Calculated properties

With PET-OMat-S (machine-learned potential), we obtain for orthorhombic BiPdBaSb (Cmcm) a V/N of 30.4 A^3/atom. With HSE06, we obtain for tetragonal RuNbN (P4/nmm) a V/N of 11.8 A^3/atom.